Simulation summary

According to HSE06 ΔSCF on r²SCAN+rVV10 geometries, a surface O atom (bonded to Si, and to Si of the adsorbate; 0.4 Å below the adsorbate-free surface's top heavy atom) beside the adsorbed product of the step O-SiHCl2* + H2O → O-SiHCl(OH)* + HCl (earlier: SiHCl3 binds at O-H and loses Cl as HCl) on amorphous SiO2 with 4.1 OH per nm² (coverage 0.69 per nm²) (remark: its lab check passed, but had no case like this; one small patch, and a learned potential made the glass; the surface is metastable, as it has a lower form; the product may have lower forms) has a core-level O 1s binding energy (from the vacuum level of the adsorbate-free surface, calibrated to one measured line) of 538.27 eV and a core-level O 1s binding-energy shift (relative to the substrate's own line) of 0.10 eV.